{"formula": "bare TiN(100)", "case": "reaction HBpin → C6H12BO2* + H* (by C-H scission, with the H going to the surface's N; HBpin = pinacolborane), 1.16 nm² cell", "xc": "r²SCAN+rVV10", "length of the new H-N bond in the product [Å]": 1.04}